formula & space group & system & method & result \\
\hline
GdYTe2 (gadolinium yttrium telluride) & P-6m2 & ε_biax = +1.2% in the (11-20) plane & SevenNet-l3i5 (machine-learned potential) & E(ε) − E(0) 2.554 meV per atom; avg. in-plane stress (+ = tension) 1.144 GPa \\
Mn6AuInC2 (manganese gold indium carbide) & P4/mmm & - & MACE-MPA-0 (machine-learned potential) & mean atomic volume 13 Å3/atom \\
Sr5NiSn3O12 (strontium nickel tin oxide) & P31m & - & PBE+U & theoretical gap between occupied and unoccupied bands at the sampled k-points (may overestimate the band gap, reported as 0 below 0.1 eV) 2.01 eV \\
InAl3As4 (indium aluminum arsenide) & P2/m & at 2.5 GPa & DFT-r2SCAN & mean atomic volume 19 Å3/atom \\
VPtTe4 (vanadium platinum telluride) & P2/m & at 2 GPa & DFT-PBEsol & longest Pt–neighbour distance in the first coordination sphere 2.718 Å; dilatation ΔV/V -3.512 % \\
InGaAl2Se6 (indium gallium aluminum selenide) & Cm & ε_biax = +1.2% in the (001) plane & DFT-r2SCAN & mean atomic volume 29 Å3/atom \\
Al3PAs2 & P63mc & - & GFN1-xTB (tight binding) & elastic stiffness c44 24.91 GPa \\
TaMo5 & P2/m & - & PET-MAD-S 1.6 (machine-learned potential) & mean atomic volume 16 Å3/atom \\
TaNb2N3 & Cm & -2.4% biaxial strain in the (001) plane & PET-OMAD-S (machine-learned potential) & mean atomic volume 10 Å3/atom \\
SnSi5C6 & P3m1 & +1.5% biaxial strain in the (0001) plane & DFT-PBE & mean atomic volume 12 Å3/atom \\
BaS2 & C2/c & +3% biaxial strain in the (001) plane & DFT-r2SCAN & theoretical lowest direct bandgap 2.036 eV \\
Al4Te2SeS & P3m1 & - & PET-OMAD-S+D3(BJ) (machine-learned potential) & lowest zone-center optical phonon frequency (negative if imaginary) 26.75 cm⁻¹ \\